Calculated properties

1. Ba(ClO3)2·H2O in C2/c: DFT (r2SCAN) electron density-of-states effective mass 6.1 m0, CB effective density of states at room temperature 3.8e+20 cm⁻³, ΔE to next CB 0.00 eV, hole effective mass m_p* 6.0 m0, hole DOS mass m_dh 12 m0, effective density of states for holes at room temperature 1.1e+21 cm⁻³